When Y2GaBi [Cmcm] is calculated with r²SCAN+rVV10, the DOS at E_F with SOC is 0.36 per eV per atom.

When Hf4CuC2 [Cmcm] is calculated with r²SCAN, the hafnium 5d occupation number per atom is 2.9, the barycentre of the filled part of the Hf 5d band referenced to the Fermi energy is -2.46 eV, the copper 3d occupation number per atom is 9.6, the barycentre of the filled part of the Cu 3d band referenced to the Fermi energy is -3.67 eV, the carbon 2p occupation number per atom is 3.4 and the barycentre of the filled part of the C 2p band referenced to the Fermi energy is -3.16 eV.

When Pd8CuGe2 [Immm] is calculated with r²SCAN, the L* is 82, the a* value is 1, the CIELAB b* is 4 and the C*_ab is 4.

We ran r²SCAN+rVV10 on Sr14Sn3As12 [R3] and found that its m_e* (∥ ab) is 2.6 m_e and its electron m* (∥ c) is 1.6 m_e.

When FeNbTe3 [P21/m] is calculated with r²SCAN (remark: With all its spins parallel, the crystal lies 82 meV per spin above this order in r2SCAN+rVV10, which is far less than in the model. So its spins don't follow the model, and none of these values can be relied on), the average spin moment per Fe atom including induced moments is 2.84 μB and the average spin moment per Nb atom including induced moments is 0.40 μB.

We ran r²SCAN on Hf3ZrBi2P2 [P3m1] and found that its bulk modulus B_0 is 118 GPa.

We ran HSE06 on BiCrS2 [R-3m] and found that its calculated VBM–CBM gap is 0.00 eV.

We ran r²SCAN+rVV10 on HgCd2Se2S [Cmc21] and found that its electric field gradient (EFG) V_zz at cadmium nuclei is -1.71 ×10²¹ V/m², its EFG asymmetry (Cd) is 0.22, its electric field gradient (EFG) V_zz at selenium nuclei is 5.43 ×10²¹ V/m², its EFG asymmetry (Se) is 0.05, its electric field gradient (EFG) V_zz at sulfur nuclei is 2.85 ×10²¹ V/m² and its EFG asymmetry (S) is 0.78.